DFT results

At the transition-state theory on ωB97M-V//r2SCAN+rVV10 level, the reaction O-H* + Ru(tmm)(CO)3 → O-Ru(CO)3(tmm·H)* (Ru(tmm)(CO)3 = tricarbonyl(trimethylenemethane)ruthenium) at a full inhibitor layer of (3-aminopropyl)triethoxysilane (bound by APTES + H* → SiC7H18NO2* + C2H6O; 0.7 per nm²) on methylated a-SiO2 (SiOCH model) with 2.8 Si-CH3 and 1.4 OH per nm² (lateral cell area 1.45 nm², under 10 Pa of gas) (remark: not checked against measurements; one patch of a glass that a learned potential made; the slab may have a lower form; with estimated vibrations) shows a Arrhenius activation energy of the reaction from the adsorbed state (250 °C) of 1.76 eV, a log10 of the rate constant of the reaction from the adsorbed state in s⁻¹ (250 °C) of -3.9, a log10 of the reverse rate constant in s⁻¹ (250 °C) of 1.0 and a log10 of the forward rate per site in s⁻¹, ignoring the reverse reaction (250 °C) of -11.4. At the transition-state theory on optB88-vdW//r2SCAN+rVV10 level, the reaction HfCl4 → HfCl3* + Cl* at a full inhibitor layer of pyridine (bound by pyridine → C5H4N* + ½ H2; 4.2 per nm²), less one molecule per cell, on bare Pt(111) (1.67 nm² cell, gas at 10 Pa) (remark: not checked against measurements; from a constrained structure, not a true saddle; the inhibitors move aside, over an unknown barrier; the top may be a constrained point on the way into the layer; with estimated vibrations) shows a Arrhenius activation energy of the reaction from the adsorbed state (250 °C) of 0.51 eV, a log10 of the rate constant of the reaction from the adsorbed state in s⁻¹ (250 °C) of 8.6, a log10 of the reverse rate constant in s⁻¹ (250 °C) of 5.9 and a log10 of the forward rate per site in s⁻¹, ignoring the reverse reaction (250 °C) of 3.6. At the transition-state theory on rev-vdW-DF2//r2SCAN+rVV10 level, the reaction Ru(acac)3 → Ru(acac)2* + acac* (Ru(acac)3 = tris(acetylacetonato)ruthenium) on bare Cu(111) (1.48 nm² cell, gas at 10 Pa) (remark: this method missed its lab check on sticking probabilities; a lower, reacted state exists; the saddle may be that of another motion) shows a Arrhenius activation energy of the reaction from the adsorbed state (250 °C) of 0.44 eV, a log10 of the rate constant of the reaction from the adsorbed state in s⁻¹ (250 °C) of 8.4, a log10 of the reverse rate constant in s⁻¹ (250 °C) of 3.8 and a log10 of the forward rate per site in s⁻¹, ignoring the reverse reaction (250 °C) of -3.7. At the transition-state theory on rev-vdW-DF2//r2SCAN+rVV10 level, the reaction [C6H6N]* + Hf(NMe2)4 → NMe2* + [C6H6N]Hf(NMe2)3 (Hf(NMe2)4 = tetrakis(dimethylamido)hafnium) at a full inhibitor layer of aniline (bound by aniline + OH* → C6H6N* + H2O; 4.6 per nm²) on hydroxylated monoclinic HfO2(-111) slab with a terminal OH density of 2.3 nm⁻² and a bridging OH density of 2.3 nm⁻² (lateral cell area 1.31 nm², under 10 Pa of gas) (remark: not checked against measurements; from a constrained structure, not a true saddle; with estimated vibrations) shows a Arrhenius activation energy of the reaction from the adsorbed state (250 °C) of 7.93 eV, a log10 of the rate constant of the reaction from the adsorbed state in s⁻¹ (250 °C) of -69.9 and a log10 of the reaction probability per collision (250 °C) of -84.8.